DFT results

r2SCAN + Boltzmann transport with a constant relaxation time gives TlCu2S2 (I4/mmm) (r2SCAN structure) (remark: this method missed its lab check on Hall coefficients for a constant mean free path; so anisotropic that a polycrystal's value can lie far from the mean) an ordinary Hall coefficient for B ∥ a and ω$_{cτ}$ ≪ 1 at 295 K (R$_{H}$ < 0 for electrons) of 2.05 ×10⁻¹⁰ m³/C, an ordinary Hall coefficient R$_{0}$ in the low-field limit (T = 295 K, H ∥ c, negative for electrons) of 2.28 ×10⁻¹⁰ m³/C and a direction-averaged ordinary low-field Hall coefficient R$_{H}$ at 295 K (negative for electrons) of 2.12 ×10⁻¹⁰ m³/C. r2SCAN + Boltzmann transport with a constant mean free path predicts that Pb (Fm-3m) (r2SCAN structure) (remark: this method missed its lab check; the mean Hall coefficient's sign depends on the scattering that is assumed; the bands' parts of the mean Hall coefficient nearly cancel, so unequal scattering could change even its sign) has a normal Hall coefficient at 295 K (low field, negative for n-type conduction) of -0.298 ×10⁻¹⁰ m³/C.